First-principles data

Q: What does r2SCAN give for a neutral Ag vacancy (site 3 of 4) in Ag4Al3 (space group P1) (28-atom cell, Al-rich)?
A: The formation energy is 0.59 eV.